HSE run on KAgHgS2 in C2/m, (010) biaxial strain, ε = -1.5% finished: calculated minimum direct band gap = 1.230 eV, energy relative to the unstrained structure = 1.332 meV atom⁻¹, ⟨σ∥⟩ (tension positive) = -0.493 GPa